DFT results

r2SCAN+rVV10 predicts that monoclinic Sn3WO6 [C2/c] has a density of states effective mass of holes of 7.8 mₑ, an effective density of states in the valence band at 300 K of 5.4e+20 per cm³ and an energy offset between the first and second valence bands of 0.00 eV.

r2SCAN+rVV10 gives orthorhombic C6H14Ge3N2O6 [P2_12_12] a density of states effective mass of holes of 9.2 mₑ, an effective density of states in the valence band at 300 K of 7e+20 per cm³ and an energy offset between the first and second valence bands of 0.00 eV.

r2SCAN+rVV10 predicts that SmPSe4 [P-1] has a density of states effective mass of holes of 3.2 mₑ, an effective density of states in the valence band at 300 K of 1.5e+20 per cm³ and an energy offset between the first and second valence bands of 0.09 eV.

r2SCAN+rVV10 predicts that triclinic C9H4ClErN2O8 [P-1] has a density of states effective mass of holes of 14 mₑ, an effective density of states in the valence band at 300 K of 1.4e+21 per cm³ and an energy offset between the first and second valence bands of 0.00 eV.

r2SCAN+rVV10 predicts that orthorhombic Pd2S3 [Pmmn] has a density of states effective mass of holes of 1.2 mₑ, an effective density of states in the valence band at 300 K of 3.3e+19 per cm³ and an energy offset between the first and second valence bands of 0.70 eV.

r2SCAN+U+rVV10 predicts that monoclinic KMoCl5 [C2/c] has a density of states effective mass of holes of 13 mₑ, an effective density of states in the valence band at 300 K of 1.2e+21 per cm³ and a valence-band separation E_v1 − E_v2 within the VBM spin channel of 0.00 eV.

r2SCAN+rVV10 predicts that triclinic PbZnSn2Cl8 [P-1] has a density of states effective mass of holes of 2.9 mₑ, an effective density of states in the valence band at 300 K of 1.3e+20 per cm³ and an energy offset between the first and second valence bands of 0.18 eV.

r2SCAN+rVV10 predicts that monoclinic Zn3(TeO3)2Cl2 [C2/m] has a density of states effective mass of holes of 4.8 mₑ, an effective density of states in the valence band at 300 K of 2.6e+20 per cm³ and an energy offset between the first and second valence bands of 0.27 eV.

r2SCAN+rVV10 predicts that AlSe2 [C2/m] has a density of states effective mass of holes of 1.1 mₑ, an effective density of states in the valence band at 300 K of 2.9e+19 per cm³ and an energy offset between the first and second valence bands of 0.30 eV.

r2SCAN+U+rVV10 predicts that triclinic C8H18N2O12Se2V2 [P-1] has a density of states effective mass of holes of 14 mₑ, an effective density of states in the valence band at 300 K of 1.3e+21 per cm³ and a valence-band separation E_v1 − E_v2 within the VBM spin channel of 1.42 eV.

r2SCAN+rVV10 predicts that GaS2 [P-1] has a density of states effective mass of holes of 5.0 mₑ, an effective density of states in the valence band at 300 K of 2.8e+20 per cm³ and an energy offset between the first and second valence bands of 1.55 eV.

r2SCAN+rVV10 gives monoclinic GaCrSe3 [P2_1/m] a density of states effective mass of holes of 1.6 mₑ, an effective density of states in the valence band at 300 K of 5.3e+19 per cm³ and a valence-band separation E_v1 − E_v2 within the VBM spin channel of 0.08 eV.

r2SCAN+rVV10 predicts that triclinic OsBr5Cl [P-1] has a density of states effective mass of holes of 1.8 mₑ, an effective density of states in the valence band at 300 K of 5.9e+19 per cm³ and a valence-band separation E_v1 − E_v2 within the VBM spin channel of 0.21 eV.

hybrid DFT (HSE06) predicts that Ru3IrO8 [Immm] has a density of states effective mass of holes of 0.43 mₑ and an effective density of states in the valence band at 300 K of 7.2e+18 per cm³.

r2SCAN+rVV10 gives monoclinic Sc(NO3)3 [P2_1/c] a density of states effective mass of holes of 8.2 mₑ, an effective density of states in the valence band at 300 K of 5.9e+20 per cm³ and an energy offset between the first and second valence bands of 0.00 eV.

r2SCAN+rVV10 gives orthorhombic MnOSe [Pnma] a density of states effective mass of holes of 3.2 mₑ, an effective density of states in the valence band at 300 K of 1.5e+20 per cm³ and a valence-band separation E_v1 − E_v2 within the VBM spin channel of 0.01 eV.